First-principles data

formula, space group, case, theory, remark, result
MgPb2SnS4, "P-1, no. 2", "Vac_Pb (q = 0) defect, relative to the pure elements, supercell of 32 atoms", DFT-LDA, doubtful: it includes the strain energy of another functional's geometry, formation enthalpy 1.94 eV
(110) PtNiSb4 surface, "P2/m, no. 10", 9.5 Å thick, WC, -, work function φ 4.60 eV
(11-20) BaPdAgZn surface, "R3m, no. 160", 11.2 Å thick, rev-vdW-DF2, doubtful: it includes the strain energy of another functional's geometry, surface energy γ 0.81 J/m^2
Sc4Ir2Si, -, "(0001) film, about 15 Å thick (on the ordered crystal's own axes)", r2SCAN meta-GGA, -, DOS within ~0.2 eV of EF 0.500 states/eV per atom
Zr4InC2Se, "P-6m2, no. 187", -, MGGAC, -, DOS within ~0.4 eV of EF 0.234 states/eV per atom
NbSe2Br2, "C2/m, no. 12", "sheet, layer count 1", MS1, doubtful, hole eff. mass (directional harmonic avg.) 3.808 m_0
Ba3Mg2Zn, "P4/mmm, no. 123", "Ga_Zn defect, site fraction 1/4", r2SCAN+D3(BJ)-ATM, -, DOS within ~0.4 eV of EF 0.844 states/eV per atom
Sr2Ag4TeS3, Amm2, -, r2SCAN meta-GGA, -, ΔEf -0.90 eV/atom
(100) Mg4In5Ga surface, "P-1, no. 2", 10.2 Å thick, MS-PBEl, -, work function φ 3.72 eV
calcium hexafluorotitanate, "R-3, no. 148", "vanadium at the Ti position, site fraction 1/4", HSE06 hybrid DFT, doubtful, calculated largest eigenvalue gap in the neighborhood of the Fermi level 3.478 eV; net magnetic moment of the simulation cell (spin only) 1 μB
Mg2Cd3S4Te, "I-4m2, no. 119", "Cu_Mg defect, 25% Cu-doped", DFT (PBEsol), "doubtful: the moment doesn't fit the electron count, so bands are partly filled on this k-mesh", net magnetic moment of the simulation cell (spin only) 0.833 μB; maximum atom-resolved spin moment 0.212 μB
Hf2TaSe3Te3, "Cm, no. 8", "sheet, 2 layers thick", r2SCAN+D3(BJ), -, energy of cleavage 0.38 J/m^2
Ta2MoAlN2, P21/m, "neutral N vacancy (next to 1 Mo and 5 Ta), 24-atom cell, from the pure elements", HSE06 hybrid DFT, doubtful: it includes the strain energy of another functional's geometry, formation enthalpy 2.45 eV
Ta4Cr2C3, "P3m1, no. 156", "Cr_i (q = 0) defect, relative to the pure elements, supercell of 36 atoms", HSE06 hybrid DFT, doubtful: it includes the strain energy of another functional's geometry, formation enthalpy 4.68 eV
Ti6CN2, "P42/mnm, no. 136", "As_N defect, site fraction 1/8", DFT (PBEsol), -, DOS within ~0.4 eV of EF 0.562 states/eV per atom
RuFeTe4, "P2/m, no. 10", "Vac_Fe (q = 0) defect, periodic cell with 24 atoms", HSE06 hybrid DFT, -, calculated largest eigenvalue gap in the neighborhood of the Fermi level 0.676 eV; calculated ε(lowest unoccupied) − ε(highest occupied) 0.000 eV